Simulation summary

formula & symmetry & system & method & remark & result \\
\hline
Cu$_2$GeTe$_4$Zn & I$\bar{4}$2m, No. 121 & Ag-for-Cu substitution (Ag$_\text{Cu}$), 1/8 substitution & DFT-HSE06 & doubtful & calculated largest energy gap near the Fermi level 0.385 eV \\
H$_4$I$_2$O$_2$Sr & C2/m, No. 12 & neutral native O interstitial (O$_\text{i}$), 27 atoms per supercell & DFT-HSE06 & - & largest displacement of a host atom 0.829 Å \\
IrSn & P-3m1 & Y substituting for Ir, 1 in 18 & r2SCAN+D3(BJ)-ATM & - & DOS near E$_F$ (about ±0.4 eV) 0.402 states/eV per atom \\
CsCl-type CoSi & Pm-3m & Ti substituting for Co, 12.5% Ti & DFT (LDA) & - & DOS near E$_F$ (about ±0.4 eV) 0.760 states/eV per atom; spin polarisation of the electronic states near the Fermi level -14.00 %; net μ$_{spin}$ per cell 2.183 μB; largest atomic spin magnetic moment 0.330 μB \\
N$_{12}$P$_6$SeZn$_4$ & I$\bar{4}$3m, No. 217 & - & DFT-HSE06 & - & calculated largest energy gap near the Fermi level 5.808 eV; calculated occupied-unoccupied gap 5.808 eV \\
Cu$_3$HfTi & P4/nmm, No. 129 & - & DFT-r2SCAN & - & lattice parameter a 3.194 Å; c 14.27 Å \\
MoNb$_2$Zr & P4/mmm, No. 123 & (110)-oriented surface, 9.1 Å thick film & DFT-PBEsol & - & DOS near E$_F$ (about ±0.2 eV) 1.056 states/eV per atom \\
AgAuSn$_2$ & P2$_1$/m, No. 11 & - & PET-OMat-S (machine-learned potential) & - & formation energy from the elements -0.1 eV atom⁻¹ \\
PrAsO4 & I41/a & (001) surface, 5.7 Å film & DFT-r2SCAN & doubtful: the cell isn't fully relaxed & specific surface energy 0.7 J/m² \\
LaO$_2$SbY & I4mm, No. 107 & (100)-oriented surface, 3.9 Å thick film & DFT-HSE06 & - & work function Φ 4.0 eV \\
Co$_5$FeNi$_2$ & I4/mmm, No. 139 & - & EAM (force field) & - & elastic tensor component C$_{44}$ 107.2 GPa; Hill-averaged Poisson ratio 0.339; v$_L$ (polycrystal) 5.382 km s⁻¹; transverse wave speed c$_T$ in a polycrystalline solid 2.658 km s⁻¹; Debye characteristic temperature from elastic data 397.8 K \\
Ba$_2$LiN$_4$Re & P2$_1$/m, No. 11 & W-for-Re substitution (W$_\text{Re}$), 1/4 substitution & DFT-r2SCAN & - & net μ$_{spin}$ per cell 1 μB; largest atomic spin magnetic moment 0.485 μB \\
AgCuSb & P4/nmm, No. 129 & - & r2SCAN+SOC & - & DOS near E$_F$ (about ±0.4 eV) 0.303 states/eV per atom \\
HfZn$_8$ & I4/mmm, No. 139 & (110)-oriented surface, 11.7 Å thick film & SCAN+rVV10 & doubtful: it includes the strain energy of another functional's geometry & specific surface energy 1.4 J/m² \\
AlNbO$_4$ & C2/c, No. 15 & neutral Nb on the Al site (Nb$_\text{Al}$), 24-atom supercell, referenced to the pure elements & r2SCAN+D3(BJ) & - & formation enthalpy 2.9 eV \\
GaNTa$_3$ & Cmcm, No. 63 & - & DFT-HSE06 & - & volume per atom 14 Å3/atom \\
As$_2$BaIr$_2$ & I4/mmm, No. 139 & (100)-oriented surface, 8.1 Å thick film & r2SCAN+rVV10+SOC & - & work function Φ 3.6 eV \\
Ga$_2$InSb$_3$ & C2, No. 5 & Hg-for-In substitution (Hg$_\text{In}$), 1/6 substitution & DFT-PBEsol & - & lattice parameter a 7.852 Å; b 9.392 Å; c 7.829 Å; ⟨d⟩ from the doped site to its 10 NNs 3.260 Å; volume change per atom -0.266 % \\
Ta2Pt & I4/mmm & - & PET-OMAD-S (machine-learned potential) & - & formation energy from the elements -0.4 eV atom⁻¹ \\
MoSn2O6 & P42/mnm & (001) surface, 4.9 Å film & DFT-r2SCAN & doubtful & largest atomic spin magnetic moment 0.149 μB \\
MnTe & I$\bar{4}$m2, No. 119 & Sb-for-Te substitution (Sb$_\text{Te}$), 1/16 substitution & DFT-PBEsol & - & lattice parameter a 4.351 Å; c 6.072 Å; ⟨d⟩ from the doped site to its 4 NNs 2.641 Å; volume change per atom -0.552 % \\
NaPZn & P6$_3$/mmc, No. 194 & Ga-for-Zn substitution (Ga$_\text{Zn}$), 1/8 substitution & DFT-r2SCAN & doubtful: the moment doesn't fit the electron count, so bands are partly filled on this k-mesh & net μ$_{spin}$ per cell 0.630 μB; largest atomic spin magnetic moment 0.095 μB \\
SiSn & I213 & (001) surface, 14.3 Å film, hydrogen-capped & HSEsol & - & DOS near E$_F$ (about ±0.2 eV) 0.133 states/eV per atom \\
PtSe$_4$ & P2$_1$/c, No. 14 & - & r2SCAN+D3(BJ) & - & DOS near E$_F$ (about ±0.2 eV) 0.259 states/eV per atom \\